{"formula": "AgCu₃Sc₄", "sg": "Im-3m, No. 229", "xc": "DFT-PBEsol", "electronic density of states near the Fermi level (within about 0.4 eV) [states/eV per atom]": 0.881, "arithmetic mean of the Voigt and Reuss shear moduli [GPa]": 39.69, "Young's modulus E in the Hill approximation [GPa]": 104.7, "highest Γ-point phonon frequency of the simulation cell [cm⁻¹]": 245.4, "energy relative to the composition-weighted average of ScAg and ScCu in their Pm-3m forms [meV/atom]": 19.98, "Voigt-Reuss-Hill Poisson ratio ν_VRH": 0.318}
{"formula": "Pd3CuNi2In6", "sg": "R-3", "xc": "OFR2", "electronic density of states near the Fermi level (within about 0.4 eV) [states/eV per atom]": 0.423}
{"formula": "In₃AlNPAs₂", "sg": "Amm2, No. 38", "xc": "DFT-PBEsol", "electronic density of states near the Fermi level (within about 0.4 eV) [states/eV per atom]": 0.181, "energy relative to the composition-weighted average of Al₄NPAs₂ and In₄NPAs₂ in their Amm2 forms [meV/atom]": 57.89}
{"formula": "A15 IrV₃", "xc": "rMS-RPBEl", "electronic density of states near the Fermi level (within about 0.4 eV) [states/eV per atom]": 0.720}